Simulation summary

Ba$_2$AgAuO$_4$ (barium silver gold oxide) (C2/m)
functional: MACE-MPA-0 (machine-learned potential)
remark: without LO-TO splitting
top zone-centre optical mode: 534 cm⁻¹

Cs$_3$AuCl$_2$ (cesium gold chloride) (I4/mmm)
functional: DFT-PBEsol
remark: without LO-TO splitting
top zone-centre optical mode: 113 cm⁻¹

intermetallic TiNiCuAl (F$\bar{4}$3m), +1% equibiaxial strain in (001), other strain components zero
functional: DFT-PBEsol
remark: without LO-TO splitting
top zone-centre optical mode: 306 cm⁻¹

FrRhF$_6$ (francium rhodium fluoride) (R$\bar{3}$)
functional: DFT-r2SCAN
remark: without LO-TO splitting
top zone-centre optical mode: 640 cm⁻¹

Y$_2$ZrP$_3$ (yttrium zirconium phosphide) (I4/mmm), +1% equibiaxial strain in (001), other strain components zero
functional: DFT-HSE06
remark: without LO-TO splitting
top zone-centre optical mode: 341 cm⁻¹

Pb$_4$HgS$_5$ (lead mercury sulfide) (R$\bar{3}$m)
functional: PET-MAD-S 1.6 (machine-learned potential)
remark: without LO-TO splitting
top zone-centre optical mode: 246 cm⁻¹

intermetallic ZrAuAl (F$\bar{4}$3m)
functional: EAM (force field)
remark: without LO-TO splitting
top zone-centre optical mode: 182 cm⁻¹

Cs$_2$NaCaF$_6$ (cesium sodium calcium fluoride) (Fm$\bar{3}$m), at a pressure of 6 GPa
functional: vdW-DF2
remark: without LO-TO splitting
top zone-centre optical mode: 433 cm⁻¹